{"formula": "monoclinic ZrO2", "sg": "P21/c, monoclinic", "case": "osmium atom occupying a zirconium lattice site, charge -3, spin 1/2, about C1 symmetry, nucleus: O with 2 Zr at 2.03 to 2.18 Å and 1 Os at 2.09 Å, 2.09 Å from the atom with the most spin", "xc": "PBEsol on HSE06 geometries", "remark": "this charge is never the stable one", "¹⁷O hyperfine coupling (A_xx + A_yy + A_zz)/3 [MHz]": 1.61, "¹⁷O dipolar hyperfine coupling T (A∥ = a_iso + 2T) [MHz]": -1.66, "nuclear quadrupole coupling constant of ¹⁷O [MHz]": -2.61, "integrated spin magnetization in the atom's Voronoi volume [electrons]": 0.016}
{"formula": "monoclinic HfO2", "sg": "P21/c, monoclinic", "case": "vanadium atom occupying a hafnium lattice site, charge -1, spin 1, about C1 symmetry, nucleus: O with 3 Hf at 2.12 to 2.18 Å and 1 V at 2.30 Å, 2.3 Å from the atom with the most spin", "xc": "r2SCAN on HSE06 geometries", "remark": "in a test radical the isotropic part was over 25% off the all-electron value", "¹⁷O hyperfine coupling (A_xx + A_yy + A_zz)/3 [MHz]": 0.98, "¹⁷O dipolar hyperfine coupling T (A∥ = a_iso + 2T) [MHz]": 1.03}
{"formula": "theta-Al2O3", "case": "silicon atom occupying an aluminum lattice site adjacent to a hafnium atom occupying an aluminum lattice site, charge +1, spin 1/2, on the Al site with 4 O at a mean 1.77 Å and the Al site with 6 O at a mean 1.93 Å, about Cs symmetry, nucleus: O with 3 Al at 1.78 to 1.84 Å, 3.14 Å from the atom with the most spin", "xc": "PBEsol on HSE06 geometries", "remark": "this charge is never the stable one", "¹⁷O hyperfine coupling (A_xx + A_yy + A_zz)/3 [MHz]": -106, "¹⁷O dipolar hyperfine coupling T (A∥ = a_iso + 2T) [MHz]": -8.96, "nuclear quadrupole coupling constant of ¹⁷O [MHz]": 3.19, "integrated spin magnetization in the atom's Voronoi volume [electrons]": 0.080}
{"formula": "beta-Ga2O3", "case": "mercury atom occupying a gallium lattice site, charge 0, spin 1/2, on the Ga site with 6 O at a mean 2.00 Å, about C1 symmetry, nucleus: O with 3 Ga at 1.88 to 2.13 Å and 1 Hg at 2.15 Å, 2.15 Å from the atom with the most spin", "xc": "r2SCAN on HSE06 geometries", "remark": "in a test radical the isotropic part was over 25% off the all-electron value", "¹⁷O hyperfine coupling (A_xx + A_yy + A_zz)/3 [MHz]": -54.0, "¹⁷O dipolar hyperfine coupling T (A∥ = a_iso + 2T) [MHz]": -33.6}
{"formula": "bixbyite In2O3", "sg": "Ia-3, cubic", "case": "rhodium atom occupying an indium lattice site, charge +2, spin 1, on the In site with 6 O at a mean 2.18 Å, about Ci symmetry, nucleus: O with 1 Rh at 1.87 Å and 3 In at 2.28 to 2.45 Å, 1.87 Å from the atom with the most spin, mean of 2 alike", "xc": "DD-PBE0 on HSE06 geometries", "¹⁷O hyperfine coupling (A_xx + A_yy + A_zz)/3 [MHz]": -11.6, "¹⁷O dipolar hyperfine coupling T (A∥ = a_iso + 2T) [MHz]": 13.2, "nuclear quadrupole coupling constant of ¹⁷O [MHz]": -2.83, "integrated spin magnetization in the atom's Voronoi volume [electrons]": 0.311}
{"formula": "wurtzite ZnO", "case": "indium atom occupying a zinc lattice site adjacent to a copper atom occupying a zinc lattice site, charge +1, spin 1/2, about C1 symmetry, nucleus: O with 1 Cu at 1.91 Å and 3 Zn at 1.95 to 2.01 Å, 1.91 Å from the atom with the most spin", "xc": "DD-PBE0 on HSE06 geometries", "¹⁷O hyperfine coupling (A_xx + A_yy + A_zz)/3 [MHz]": -17.2, "¹⁷O dipolar hyperfine coupling T (A∥ = a_iso + 2T) [MHz]": -11.2, "integrated spin magnetization in the atom's Voronoi volume [electrons]": 0.061}
{"formula": "HfZrO4", "sg": "Pc, monoclinic", "case": "strontium atom occupying a hafnium lattice site adjacent to a magnesium atom occupying a hafnium lattice site, polar orthorhombic phase, Hf and Zr in alternate (001) planes, charge -1, spin 1/2, about C1 symmetry, nucleus: O with 1 Hf at 2.09 Å, 2 Zr at 2.10 to 2.20 Å and 1 Mg at 2.31 Å, 2.85 Å from the atom with the most spin", "xc": "PBEsol on HSE06 geometries", "remark": "this charge is never the stable one", "¹⁷O hyperfine coupling (A_xx + A_yy + A_zz)/3 [MHz]": -6.24, "¹⁷O dipolar hyperfine coupling T (A∥ = a_iso + 2T) [MHz]": -4.00, "nuclear quadrupole coupling constant of ¹⁷O [MHz]": -1.22, "integrated spin magnetization in the atom's Voronoi volume [electrons]": 0.024}
{"formula": "rock-salt MgO", "case": "oxygen vacancy defect adjacent to a titanium atom occupying a magnesium lattice site, charge +1, spin 1/2, about C2v symmetry, nucleus: O with 1 Ti at 2.01 Å and 5 Mg at 2.14 to 2.22 Å, 2.01 Å from the atom with the most spin, mean of 2 alike", "xc": "r2SCAN on HSE06 geometries", "remark": "in a test radical the isotropic part was over 25% off the all-electron value", "¹⁷O hyperfine coupling (A_xx + A_yy + A_zz)/3 [MHz]": 3.87, "¹⁷O dipolar hyperfine coupling T (A∥ = a_iso + 2T) [MHz]": -0.29}